First-principles data

Calculations on ordered ZnS0.5Se0.5 in Pm with PET-OMat-S (machine-learned potential) yield a volume of 21.9 Å³ per atom.
With PBEsol+D3(BJ), we obtain for CsRbHgTe in P-43m (remark: doubtful: it includes the strain energy of another functional's geometry) a formation energy of -0.70 eV per atom.
With HSEsol, we obtain for Ti3Si in Fm-3m a volume of 15.0 Å³ per atom.
Calculations on KSbN2 in Fd-3m with PET-OMAD-S (machine-learned potential) yield a shear modulus (Hill average) of 26.08 GPa, a Young's modulus (Hill average) of 70.02 GPa, an elastic constant C11 of 87.39 GPa, an elastic constant C12 of 67.43 GPa, an elastic constant C44 of 48.49 GPa and a Poisson's ratio (Hill average) of 0.343.